Computed values

Al5C3N [P63/mmc], [0001] axis strained uniaxially by -2% by PBE0@PBE → theoretical direct gap Eg,dir 3.758 eV
HfO2 [P42/nmc], [001] axis strained uniaxially by -1% by GW (G₀W₀@PBE) → theoretical direct gap Eg,dir 6.168 eV [lab value: unstrained HfO2 (phase not stated): smallest direct gap = 5.9 eV]
PbHgSe2 [P3m1] by HSE06@PBE → theoretical direct gap Eg,dir 1.368 eV
Ba3AlAs3 [Cmce], +0.75% shear strain between [010] and [001] by DFT-PBE → theoretical direct gap Eg,dir 0.712 eV